When interstitial In near the interface of amorphous SiO2 on amorphous InGaZnO4 (model 2) (0.6 Å into the amorphous SiO2 from interface 1, bonded to 6 O at charge +3, bonded to 6 O at charge +1) is calculated with HSE06 (remark: one site in one model; one charge is only metastable; includes a wider rearrangement of the stack; not converged with the cell's size; this method missed its lab check; includes rebonding), the vertical level above valence band of amorphous InGaZnO4 (charge +2 to +3) is 0.40 eV, the relaxation energy after the vertical transition (charge +2 to +3) is 2.63 eV and the mass-weighted displacement ΔQ between the charge states (+3/+2) is 15.6 amu^½ Å.